Simulation summary

Formula; Space group; Method; Remark; Alloy formation enthalpy from the P4/mmm parent compounds VRuPt2 and VRuAu2 [meV/atom]
VRuPtAu; #47; PBEsol; doubtful: the cell and its end members may not have kept one structure; 46.56